Simulation summary

formula & symmetry & functional & energy of the lowest plasmon for the best-conducting or the mean polarisation [eV] \\
\hline
InLiZn & Pmma & r2SCAN, for the best-conducting or the mean polarisation & 11.81 \\